Computed values

Crystal; System; Functional; Remark; ¹⁷O quadrupolar coupling constant C_Q [MHz]
InGaZnO4 quenched into the amorphous state at 270 K ps⁻¹; "O atom (bonded to 1 In, 1 Ga and 2 Zn; 2.71 Å from the defect) at an O vacancy (charge 0; the missing O was bonded to 1 In, 1 Ga and 2 Zn; nearest metals Ga at 1.7 Å, In at 1.8 Å, Zn at 2.5 Å, Zn at 2.6 Å and Ga at 3.4 Å)"; HSE06 on r²SCAN geometries; "such values missed their lab check; a learned potential made the glass; the sign means little, as η is near 1"; 2.39